monoclinic O$_2$Zr, niobium–vacancy defect pair (Nb$_{Zr}$–V$_{O}$), charge 0, spin 1/2, on the O site with 4 Zr at a mean 2.21 Å, about C1 symmetry, nucleus: Zr with 6 O at 2.03 to 2.31 Å, 3.35 Å from the atom with the most spin / r2SCAN on HSE06 geometries (remark: hardly checked against measurements for such a metal; the isotropic part lacks core polarization; in a test radical the isotropic part was over 25% off the all-electron value) / axial ⁹¹Zr hyperfine coupling b (A∥ = a + 2b): 1.72 MHz